Simulation summary

With GGA-PBEsol, we obtain for MgZnCdHgTe4 (space group I-4) a ΔHf of -0.4 eV per atom.
Calculations on a neutral C-site vacancy (V_C) (site 3 of 6) in Si2C3 (space group Cm) (50-atom cell, Si-rich growth conditions) with r²SCAN yield a formation enthalpy of 4.1 eV.
With mBEEF, we obtain for the InAlTe3(001) surface (space group P2_1/c) (11.1-Å-thick slab) an ionization energy of 5.7 eV.
With r²SCAN, we obtain for the In5As4Sb(100) surface (space group Imm2) (6.6-Å-thick slab) a CBM depth below vacuum of 4.4 eV.
With mBEEF, we obtain for the Pd2Sn3(0001) surface (space group P6_3/mmc) (6.5-Å-thick slab) an E_surf of 0.8 J/m^2.
Calculations on the Y2ScGe2(100) surface (space group P4/mbm) (3.6-Å-thick slab) with r2SCAN+SOC yield a vacuum work function of 3.0 eV.
Calculations on a vanadium substitutional on Sr in Sr2SnO4 (space group Cmce) (x_V = 8.33%) with GGA-PBEsol yield a total magnetic moment per cell of 2.926 Bohr magnetons.
With PBEsol+DMFT, we obtain for an Al substitutional on Si (Al_Si) in Nb2MnSi2 (space group P4/mbm) (substituted fraction x = 1/12) (remark: not the ground state) a maximum dynamically screened moment of a d shell in the paramagnetic state of 2.783 Bohr magnetons and a highest instantaneous on-site magnetic moment of the d electrons of 3.130 Bohr magnetons.
With HSE06+D3(BJ), we obtain for ZrBr2Cl (space group Amm2) a calculated largest gap near EF of 1.522 eV and a calculated HOMO-LUMO energy gap ΔEHL of 0.986 eV.
Calculations on the MoRuGe4(010) surface (space group P2_1/m) (3.5-Å-thick slab) with GGA-PBEsol yield a vacuum work function of 4.6 eV.
Calculations on an O substitutional on N (O_N) (site 2 of 4) in HfZr6N7 (space group I4/mmm) (x_O = 14.3%) with HLE17 yield a density of states within about 0.4 eV of the Fermi energy of 0.380 states/eV per atom.
With r²SCAN, we obtain for Se substituting for S (4-fold site) in TiVS3 (space group P21/m) (1 in 18) a substitutional energy of 0.6 eV.
With LDA, we obtain for the Al3BNP3(010) surface (space group Cm) (8.7-Å-thick slab) a CBM depth below vacuum of 4.7 eV.
With HSE, we obtain for a Sc substitutional on Ca (Sc_Ca) (6-fold site) in Ca3Cu2 (space group P4/mbm) (substituted fraction x = 1/18) a density of states within about 0.4 eV of the Fermi energy of 0.583 states/eV per atom.
With rVV10, we obtain for Ca2HgI4 (space group R-3m) a compression modulus of 14 GPa.
With r2SCAN+rVV10, we obtain for the LaPdIn4(110) surface (space group Cmcm) (13.2-Å-thick slab) a density of states within about 0.2 eV of the Fermi energy of 0.403 states/eV per atom.